Computed values

CsCu3OTe (space group P3m1) by HSE06 hybrid DFT -> theoretical smallest direct band-gap energy E<sub>g</sub>,dir 1.83 eV
CsBaBiO<sub>4</sub> (space group I4mm, No. 107) by r2SCANh -> theoretical smallest direct band-gap energy E<sub>g</sub>,dir 2.71 eV, crystal density 7.01 g/cm3, energy relative to the most stable decomposition products 8 meV atom⁻¹